The reaction Hf(NMe2)4 → C8H23HfN4* + H* (by C-H scission; Hf(NMe2)4 = tetrakis(dimethylamido)hafnium) at a full inhibitor layer of 2,2,6,6-tetramethyl-3,5-heptanedione (enol) (bound by Hthd → C11H19O2* + ½ H2; 1.3 per nm²), less one molecule per cell, on bare copper(111) (1.48 nm² slab cell, gas phase at 10 Pa) was studied in transition-state theory on r2SCAN+rVV10 (remark: not checked against measurements; with estimated vibrations), where its activation energy for reaction out of the adsorbed state from the Arrhenius equation at 250 °C equals 0.93 eV, its base-10 logarithm of the Arrhenius A factor for reaction from the adsorbed precursor state in s⁻¹ at 250 °C equals 13.1, its log10 of the rate constant from the adsorbed state in s⁻¹ at 250 °C equals 4.1, its log10 of the reverse rate constant in s⁻¹ at 250 °C equals 6.3 and its base-10 logarithm of the reactive sticking coefficient, 250 °C equals -0.8.
The reaction O-H* + HfCpCl3 → O-Hf(C5H5)Cl2* + HCl (HfCpCl3 = trichloro(cyclopentadienyl)hafnium) on amorphous Al2O3 with 7.2 OH per nm² (1.11 nm² cell, gas at 10 Pa) was studied in transition-state theory on optB88-vdW//r2SCAN+rVV10 (remark: r2SCAN+rVV10 missed its lab check on sticking probabilities; a higher saddle may lie on the way; a lower path may exist; includes a surface proton's move; one patch of a glass that a learned potential made; other bonds change too; the slab has a lower form; with estimated vibrations), where its activation energy for reaction out of the adsorbed state from the Arrhenius equation at 250 °C equals 0.72 eV and its log10 of the rate constant from the adsorbed state in s⁻¹ at 250 °C equals 6.5.